| formula | symmetry | system | expt. | method | result |
|---|---|---|---|---|---|
| Mo4S3Se5 | Pm | - | - | PBE+D3(BJ) | unit-cell edge length a 5.582 angstrom; b-axis lattice constant 3.226 angstrom; c-axis lattice parameter 12.55 angstrom; lattice parameter β (conventional cell) 90.45 ° |
| SiGe(11-20) surface | P3m1 | slab thickness 5.9 Å, H-passivated | - | DFT-LDA | CBM depth below vacuum 3.4 eV |
| rock salt titanium nitride(001) surface | Fm-3m | slab thickness = 18.9 Å | TiN (Fm-3m): work function = 4.5 eV | DFT (PBE) | work function 2.7 eV |
| HfNbSnS6 | P3m1 | Zr_{Hf}, 1 out of 4 | - | r²SCAN+D3(BJ) | DOS within ~0.4 eV of E_F 0.243 states/eV per atom |